First-principles data

## AgPd5Al9 (R3)
optB88-vdW results
remark: doubtful: it includes the strain energy of another functional's geometry
energy of mixing from Ag2Al3 and Pd2Al3 in the P-3m1 structure: -16.28 meV/atom

## AgPdAl3 (P3m1)
PET-MAD-S 1.6 (machine-learned potential) results
energy of mixing from Ag2Al3 and Pd2Al3 in the P-3m1 structure: -31.41 meV/atom